{"compound": "SeO", "space_group": "P21", "method": "r2SCAN+rVV10", "density [g/cc]": 4.43, "energy above the lowest-energy combination of other phases [meV/atom]": 28, "cohesive energy [eV/atom]": 3.31}